First-principles data

(110) BaSnO3 surface (Pm-3m), cubic perovskite structure, 17.5 Å slab, with a stepped cut in a cell of 5.84 × 8.27 Å
functional: r²SCAN
remark: may depend on the slab's thickness; may be a surface state
depth of the highest filled level below the vacuum level: 6.35 eV

(110) ScN surface (Fm-3m), 15.9 Å thick slab, relaxed (1×1) surface cell, cleaved between planes 1.59 Å apart, both surfaces terminated by Sc and N
functional: r²SCAN
remark: may be a surface state
depth of the highest filled level below the vacuum level: 3.39 eV

MoTe2 (P63/mmc), (0001) surface, 2H polytype, 28.4 Å slab, relaxed in the 1×1 cell, cut between atomic planes 3.52 Å apart, with Te outermost on both sides
functional: r2SCAN+rVV10
remark: may be a surface state
depth of the highest filled level below the vacuum level: 4.97 eV